GGA-PBE run on Cd2HgS2Se (space group P3m1), pressurized to 1 GPa finished: relative change in volume ΔV/V0 = -1.928 %